Computed values

1. La₂O₆W (Pmn2₁): TASK calculated E_gap 3.83 eV